DFT results

HSE06 predicts that RuCrTa2 (P4/mmm, #123) has a Debye temperature (elastic) of 408.6 K.

LDA gives ZrZnPbAl (Pmmm) a Debye temperature (elastic) of 268.9 K.

PBEsol predicts that ZnCrHf2 (P4/mmm, #123) (with the lattice vectors of Ti2CrZn) has a Debye temperature (elastic) of 316.8 K.

PBEsol gives AlFeMnV (F-43m, #216) a Debye temperature (elastic) of 633.0 K.